1. Ru(0001), with a quarter layer of O in hcp hollows (2×2), band of the C-C stretch of CH bonded to two C and Pt (mixed with the bend of CH bonded to two C and Pt; the 2nd highest in wavenumber of 3 such; 2 modes per cell) at the reacting site after the step Pt(MeCp)Me3 → Pt(MeCp)Me2* + Me*, 1.0 nm² cell: r2SCAN+rVV10 (remark: such values missed their lab check in r2SCAN+rVV10; the product may have lower forms) harmonic wave number of the lowest-energy mode in the band 1359 cm⁻¹, ω_harm (highest mode of the band) 1367 cm⁻¹
2. (0001) surface of β-Si3N4 bearing 6.0 NH2 and 6.0 NH per square nanometer, band of the scissor of NH2 bonded to Si (mixed with the scissor of NH2 bonded to Hf; scissor of NH2 bonded to Hf and Si; 4 modes per cell) at the reacting site after the step N-HfCl(NH2)2* + NH3 → N-Hf(NH2)3* + HCl (earlier: HfCl4 binds at N-H and loses Cl as HCl, then NH3 replaces the grafted group's Cl with NH2, releasing HCl (twice)), supercell cross-section 1.5 nm²: r2SCAN+rVV10 (remark: such values missed their lab check in r2SCAN+rVV10; the product may have lower forms) harmonic wave number of the lowest-energy mode in the band 1556 cm⁻¹, ω_harm (highest mode of the band) 1585 cm⁻¹
3. half a monolayer of O in threefold-hollow sites on Mo(110), 2×1, band of the antisymmetric deformation of CH3 bonded to N (3 modes per cell) at the reacting site after the step SiMe3(NMe2) → SiMe3* + NMe2*, supercell cross-section 1.1 nm²: r2SCAN+rVV10 (remark: such values missed their lab check in r2SCAN+rVV10; the product may have lower forms) harmonic wave number of the lowest-energy mode in the band 1450 cm⁻¹, ω_harm (highest mode of the band) 1481 cm⁻¹
4. hydroxylated α-cristobalite SiO2(101) (single silanols, 4.9 OH/nm²), band of the antisymmetric N-C stretch of CH3 bonded to N (mixed with the rock of CH3 bonded to N; 3 modes per cell) at the reacting site after the step Hf-O-H* + Zr(NMe2)4 → Hf-O-Zr(NMe2)3* + HNMe2 (earlier: HfCl4 binds at O-H and loses Cl as HCl, then H2O replaces the grafted group's Cl with OH, releasing HCl (three times)), supercell cross-section 1.6 nm²: r2SCAN+rVV10 (remark: such values missed their lab check in r2SCAN+rVV10; the product may have lower forms) harmonic wave number of the lowest-energy mode in the band 1142 cm⁻¹, ω_harm (highest mode of the band) 1180 cm⁻¹